Simulation summary

crystal; symmetry; case; experimental value; method; remark; result
rock-salt lanthanum antimonide; Fm-3m; -; band gap 0 eV (NaCl type, a metal, no gap); revTPSS; -; computed band gap Eg 0.00 eV
tetragonal perovskite BTO; -; titanium-site aluminum (AlTi), under the most favorable growth conditions for the defect; -; r2SCAN with HSE06 band edges; By its imaginary polar vibration the perfect crystal would distort at 0 K, and these numbers are for the undistorted form; defect formation enthalpy with the Fermi energy at midgap 0.54 eV
AsP5; Cm; Ge on P's site, site 2a at 0.04 0 0.49; -; HSE06; -; "acceptor level (0/−) above Ev 0.05 eV; acceptor level (0/−) below Ec 0.72 eV"
lithium hexafluorotantalate (LiTaF6); R-3; tantalum-site hafnium (HfTa); -; r2SCAN with HSE06 band edges; further charges may be stable; "acceptor level (0/−) above Ev 3.98 eV; acceptor level (0/−) below Ec 4.64 eV"
a-TiO1.71N0.19 in contact with Ge7Sn; -; -; -; r²SCAN; "a learned potential made the glass; this method failed its lab check"; "mass density of the insulator 3.338 g/cm3; electronic dielectric constant of the gate insulator 4.990"
radium mercury fluoride RaHg4F12; Im-3m; -; -; r²SCAN; -; "solar absorptance of an opaque sample 56 %; T_lum (film thickness 10 nm) 97 %"
zirconium copper silicide Zr4CuSi; P4/mcc; -; -; r²SCAN; -; C66 28.4 GPa
tetragonal Bi2O2Se(101)/cotunnite-type BaH2(100); -; -; -; r2SCAN+rVV10 with HSE06 band edges; -; conduction-band offset (film minus the substrate) -2.37 eV